{"formula": "SrSn3Se4", "sg": "R-3m", "xc": "HSE", "computed least direct gap [eV]": 0.45}
{"formula": "NaCaMgAlSi4O12", "sg": "C2", "xc": "r²SCAN+rVV10", "density [g/cm³]": 3.34, "energy above competing phases [meV/atom]": 2, "cohesive energy [eV/atom]": 6.27}
{"formula": "akimotoite (magnesium metasilicate)", "sg": "R-3", "case": "(10-11) surface", "xc": "r²SCAN", "surface energy [J/m²]": 1.28}
{"formula": "Ti4Co3Ni9", "sg": "P-6m2", "case": "(0001) surface, slab: large", "xc": "RPBE", "adsorption energy of O by RPBE [eV]": -0.924, "adsorption energy of OOH by RPBE [eV]": 2.72, "adsorption energy of O less that of OOH by RPBE [eV]": -3.64}